First-principles data

Ti at the Al Σ11 (332) symmetric tilt GB with [1-10] tilt axis (fcc), substituting for Al 1.7 Å from the boundary plane, one solute atom per 1.12 nm²; r2SCAN meta-GGA (remark: this method missed its lab check; may depend on the cell's size); solute binding energy relative to a substitutional site in bulk Al, negative if bound -0.11 eV